Task: estimate the PET-OMat-S (machine-learned potential) result for Ti3V3GeSi2 in P-62m (remark: without LO-TO splitting).
Answer: highest optical phonon frequency at Γ 384 cm-1

Q: What does r²SCAN give for ScAlN2 in P3m1 (at 15 GPa) (remark: without LO-TO splitting)?
A: The highest optical phonon frequency at Γ is 745 cm-1.

Task: estimate the PET-OMat-S (machine-learned potential) result for ordered Ge0.75Si0.25 in P-4m2 (+1.5% uniaxial strain parallel to [100]) (remark: without LO-TO splitting).
Answer: highest optical phonon frequency at Γ 379 cm-1

Task: estimate the GFN1-xTB (tight binding) result for SnPbSi14 in P-42m (remark: without LO-TO splitting).
Answer: highest optical phonon frequency at Γ 430 cm-1

Task: estimate the GGA-PBEsol result for SrAgNiAs2 in I-4m2 (remark: without LO-TO splitting).
Answer: highest optical phonon frequency at Γ 220 cm-1

Task: estimate the SevenNet-l3i5 (machine-learned potential) result for AuCrO2 in R-3m (in the AgCrO2 lattice) (remark: without LO-TO splitting).
Answer: highest optical phonon frequency at Γ 541 cm-1

Q: What does GGA-PBE give for an ultrathin sheet of CdBrI (under an in-plane biaxial strain of +1.6%) (remark: without LO-TO splitting)?
A: The highest optical phonon frequency at Γ is 147 cm-1.

Task: estimate the GGA-PBEsol result for ordered Hf0.5Zr0.5O2 in P-4m2 (+4.5% shear deformation between [001] and [110]) (remark: without LO-TO splitting).
Answer: highest optical phonon frequency at Γ 658 cm-1